Computed values

surface reaction CH₃CH₂CH₂CH_ads → CH₃CH₂CH₂C_ads + H_ads on NiAl(110), Al/Ni termination / harmonic transition-state theory on rev-vdW-DF2 (remark: this method missed its lab check on barriers) / log10 of the forward rate constant in s⁻¹ (200 °C) 10.8 / log10 of the forward rate constant in s⁻¹ (300 °C) 11.3 / log10 of the forward rate constant in s⁻¹ (400 °C) 11.7 / log10 of the backward rate constant in s⁻¹ (300 °C, per site at unit coverages) 7.5
B-doped silica glass with B/Si = 4/15 (simulated as Si₃₀B₈O₇₂), reaction Si-O + HF → Si-F + H-O of one molecule with one Si-O bond, mean over 3 typical bonds / rev-vdW-DF2 on r2SCAN+rVV10 geometries (remark: barely checked against measurements; the glass is a bond-switching model; probably about 0.2 eV too low, to judge by coupled cluster on molecules) / transition-state energy (relative to the free gas and the empty glass) 0.97 eV / activation barrier (from the molecule's lowest state beside the bond) 1.32 eV
alpha-quartz SiO2 (P3221), interstitial B, charge +3, C2 symmetry / HSE06 at r2SCAN's lattice / mean distance from B to 4 O neighbours (for the defect's B) 1.506 Å
low-density amorphous InGaZnO₄ (5.24 g/cm³), Zn atom (with a share of the trapped electrons; neighbours O at 1.97, 2.09 and 2.11 Å; nearest metal Ga at 2.49 Å; 1.76 Å from the defect) at an O vacancy (charge 0; the missing O was bonded to 1 In, 1 Ga and 1 Zn; nearest metals Ga at 1.4 Å, Zn at 1.8 Å, In at 2.2 Å, Zn at 3.0 Å and In at 3.5 Å) / LAK ΔSCF on r2SCAN geometries (remark: not checked against measurements; a learned potential made the glass) / core-level Zn 2p binding-energy shift (relative to its element's mean in the defect-free film) -0.14 eV
H-covered Ge(001)-2×1, with its top layer of Si, reaction H* + H* → H2(g) (recombinative desorption) at the two atoms of one dimer (Si-H and Si-H), 2.56 nm² cell / r2SCAN+rVV10 (remark: not checked against measurements) / reaction energy (to the separated products) 2.15 eV / reaction energy (to the adsorbed products, before desorption) 2.11 eV / desorption energy of the gaseous product 0.04 eV
isolated P⁰–Cu⁰ atom pair, lowest electronic state found, the interaction energy over the bare nuclei's repulsion / scalar-relativistic r2SCAN (remark: not checked against measurements) / screening function (1.1 Å apart) 0.00608 / screening function (1.2 Å apart) 0.00408 / screening function (1.3 Å apart) 0.00262 / screening function (1.4 Å apart) 0.00154 / screening function (1.5 Å apart) 0.000747 / screening function (1.6 Å apart) 0.000167
gaseous HfO2⁻, doublet, anion of: hafnium dioxide / ωB97X-D3(BJ) / Hirshfeld charge on the Hf atom 0.28 e / Hirshfeld charge on each O atom -0.64 e / Hirshfeld spin population on the Hf atom 0.99 / Hirshfeld spin population on each O atom 0.01
gas-phase reaction Ge(OEt)4 → GeH(OEt)3 + MeCHO / transition-state theory on ωB97M-V//PBE0-D3(BJ) (remark: not checked against measurements) / log10 of the high-pressure rate constant in s⁻¹ (200 °C) -15.4 / log10 of the high-pressure rate constant in s⁻¹ (300 °C) -10.4 / log10 of the high-pressure rate constant in s⁻¹ (400 °C) -6.8
NbHF₄···AlH₂F product complex formed by gas-phase ligand exchange between NbF₅ and AlH₃, singlet / ωB97X-D3(BJ) / entropy at 298 K and 1 bar relative to the separated reactants -133.7 J/(mol K) / Nb-Al distance (additional bond between the two reactants) 2.96 Å / Nb-Al Mayer bond order (additional bond between the two reactants) 0.21 / Nb-H distance (additional bond between the two reactants) 1.87 Å / Nb-H Mayer bond order (additional bond between the two reactants) 0.61 / F-Al distance (additional bond between the two reactants) 1.76 Å
cubic Au (Fm-3m), isolated [100] nanowire with a diameter of 0.87 nm, made, 14 atoms per repeat, 300 K, current along the wire / PBEsol + non-self-consistent spin-orbit coupling on rescaled r2SCAN geometries (remark: not checked against measurements; partly reconstructed from the ideal cut) / ballistic conductance 7.73 G₀ / ballistic conductance per cross-sectional area 1.03 ×10¹⁵ S/m² / ratio to the bulk's ballistic conductance per area 1.16 / ratio to the bulk's conductivity (at the same constant relaxation time) 0.891
dissociative electron capture by Co(OH) in the gas phase to form Co⁻ and OH / CCSD(T)//ωB97X-D3(BJ) (remark: not checked against measurements) / thermochemical threshold energy at 0 K 2.71 eV
orthorhombic TiSi₂ (Fddd), titanium-site tin (Sn_{Ti}), with a the shortest axis and c the longest / LAK + defect scattering theory (remark: not checked against measurements) / residual resistivity in the dilute limit (averaged over directions) 34.8 μΩ cm per at.%
the third transition state in the aqueous cleavage of the Si-O bond of SiF3-OSiH3 (a cluster model of SiO2) by NH2O⁻, 3 further explicit waters, etchant at 1 mol/L, associative path; at this point: Si-N breaks / B3LYP-D4/C-PCM / Si-O distance (bond to the leaving group) 1.666 Å / magnitude of the imaginary frequency 77 cm-1
rearranged form of hydroxylated hexagonal La2O3(0001), with OH, after replacing 5.0 OH per nm² by Cl, reaction OH(surface) + 1/2 Cl2(g) → Cl(surface) + 1/2 O2(g) + 1/2 H2(g), 1.20 nm² cell / HSE06//r2SCAN+rVV10 (remark: not checked against measurements; a rebuilt layer, which a real surface needn't reach) / mean reaction energy (from zero up to this coverage) 0.71 eV
hydroxylated m-HfO₂(-111), OH_t = 2.3 nm⁻² and OH_br = 2.3 nm⁻² (t = terminal, br = bridging), reaction O-H* + GaEt3 → O-GaEt2* + C2H6 (first ligand exchange), 1.31 nm² cell / RPBE//r2SCAN+rVV10 (remark: not checked against measurements; includes a rearrangement after desorption; other bonds change too) / desorption energy of the gaseous product -1.04 eV
silicon-rich hydrogenated amorphous silicon nitride (SiN:H) with 13% H (modelled as Si52N56H16), reaction Si-H + HF → Si-F + H2 of one molecule with one Si-H bond, at one 1.49 Å bond picked for a low product, with the attacked Si bonded to 1 H and 3 N, and the leaving H to 1 Si / rev-vdW-DF2 on r2SCAN+rVV10 geometries (remark: not checked against measurements; the glass is a bond-switching model) / energy of the molecule beside the bond before it reacts (relative to the free gas and the empty glass) -0.11 eV